Computed values

harmonic transition-state theory on RPBE//rev-vdW-DF2 gives the reaction SiH3OH* → SiH2OH* + H* on Ru(0001) (remark: a bond is so stretched that an adsorbate may be little more than its pieces; it probably has a faster way to split; no saddle was found on the path; a reactant or product has no intact minimum) a log10 of the backward rate constant in s⁻¹ (300 °C, per site at unit coverages) of 6.8.

harmonic transition-state theory on rev-vdW-DF2 predicts that the reaction Mo(PhEt)* → Mo* + PhEt* on Mo(110) precovered with 8.0 O per nm² (1.12 nm² cell, PhEt: ethylbenzene) (remark: this method missed its lab check on clean surfaces' barriers; the layer rearranges into a higher form than its reference, and a lower one may exist; only an estimate, as no saddle converged) has a log10 of the backward rate constant in s⁻¹ (300 °C, per site at unit coverages) of -1.2.

harmonic transition-state theory on RPBE//rev-vdW-DF2 predicts that the reaction Al(acac)(CH3)2* → Al(CH3)2* + acac* on Rh(111) (acac: acetylacetonate) has a log10 of the backward rate constant in s⁻¹ (300 °C, per site at unit coverages) of 10.4 and a log10 of the reaction probability per collision from the gas (300 °C) of -18.3.

harmonic transition-state theory on r2SCAN+rVV10//rev-vdW-DF2 predicts that the reaction HCl* → Cl* + H* on Si-terminated tetragonal MoSi2(112) precovered with 8.1 Cl per nm² (1.24 nm² cell) (remark: the same calculation in rev-vdW-DF2 missed its lab check on clean surfaces' barriers; the surface itself rearranges; the layer has a lower arrangement that the search missed; counts from the reactant's rearranged layer; the top may be too high, as its layer is in a higher form than the reactant's; may include a further rebuilding of the surface) has a log10 of the backward rate constant in s⁻¹ (300 °C, per site at unit coverages) of 3.9.

harmonic transition-state theory on rev-vdW-DF2 predicts that the reaction SiI2N(C(CH3)(NCH(CH3)2))(CH(CH3)2)* → iPr-amd* + SiI2* on Ni/Si-terminated NiSi(111) (iPr-amd: N,N'-diisopropylacetamidinate) (remark: this method missed its lab check on barriers; the surface itself rearranges; a bond is so stretched that an adsorbate may be little more than its pieces; close to its periodic image, so may depend on the cell's size; further bonds break past the saddle) has a log10 of the backward rate constant in s⁻¹ (300 °C, per site at unit coverages) of -0.5.

harmonic transition-state theory on optB88-vdW//rev-vdW-DF2 predicts that the formation of SiBrCl2* and Cl* from adsorbed SiBrCl3 on (010)-oriented ScSi with Sc/Si surface termination (Miller indices for c < a < b) (remark: the same calculation in rev-vdW-DF2 missed its lab check on barriers; the program warned about an electronic state; it probably has a faster way to split; no saddle, as the path falls straight to the products; a reactant or product has no intact minimum) has a log10 of the backward rate constant in s⁻¹ (300 °C, per site at unit coverages) of -22.5.

harmonic transition-state theory on rev-vdW-DF2 predicts that the reaction SiI3N(C(CH3)(NCH3))(CH3)* → Me-amd* + SiI3* on Si-terminated NiSi2(111) (Me-amd: N,N'-dimethylacetamidinate) (remark: this method missed its lab check on barriers; only an estimate, as no saddle converged) has a log10 of the backward rate constant in s⁻¹ (300 °C, per site at unit coverages) of -0.5 and a log10 of the reaction probability per collision from the gas (300 °C) of -1.8.

harmonic transition-state theory on RPBE//rev-vdW-DF2 gives the reaction Ir(MeCp)(cod)* → Ir(MeCp)* + cod* on Ir(111) (cod: 1,5-cyclooctadiene) (remark: DFT didn't follow the whole path) a log10 of the backward rate constant in s⁻¹ (300 °C, per site at unit coverages) of -15.9 and a log10 of the reaction probability per collision from the gas (300 °C) of -26.8.